r2SCAN-D4//ωB97M-V gives the gas-phase reaction Se(NEt2)2 + NH3 → Se(NH2)(NEt2) + HNEt2 (remark: not checked against measurements; the barrier from the reactants' complex may be much higher) an activation enthalpy at 298 K (one step, from separated reactants) of 115.5 kJ/mol.
PW6B95-D3(BJ)//ωB97X-D3(BJ) gives the gas-phase reaction MoO2Br2 + Si(OH)(CH3)(OSiH3)2 → MoO(OSi(CH3)(OSiH3)2)(OH)Br2 (second reactant: a molecular model of a silanol beside a methyl; surface modeled: a low-k organosilicate) (remark: not checked against measurements) an activation enthalpy at 298 K (from separated reactants, singlet path) of 49.7 kJ/mol.
CCSD(T)//ωB97X-D3(BJ) predicts that the gas-phase silylation reaction SiCl(CH₃)₃ + SiH₄ → CH₃SiCl(CH₃)SiH₃ + CH₄ (remark: not checked against measurements) has an activation enthalpy at 298 K (from separated reactants, singlet path) of 319.6 kJ/mol.
PBE0-D3(BJ) predicts that the gas-phase reaction POCl3 + NH3 → POCl2(NH2) + HCl (remark: not checked against measurements; the barrier from the reactants' complex may be much higher) has an activation enthalpy at 298 K (one step, from separated reactants) of 90.5 kJ/mol and an activation entropy at 298 K and 1 bar (one step, from separated reactants) of -142 J/(mol K).